amorphous HfO$_2$ surface bearing 6.7 OH groups per nm², reaction Hf(NEtMe)4 → HfC12H32N4(H)* (in which the surface's O-H bond parts, with what it took from the surface in brackets; Hf(NEtMe)4 = tetrakis(ethylmethylamido)hafnium) at a full inhibitor layer of butylphosphonic acid (bound by BuPO3H2 + OH* → PC4H10O3* + H2O; 3.3 per nm²), less one molecule per cell,, 1.19 nm² cell, gas at 10 Pa
functional: transition-state theory on optB88-vdW//r2SCAN+rVV10
remark: not checked against measurements; from a constrained structure, not a true saddle; one patch of a glass that a learned potential made; with estimated vibrations
log10 of the reverse rate constant in s⁻¹ (250 °C): 6.6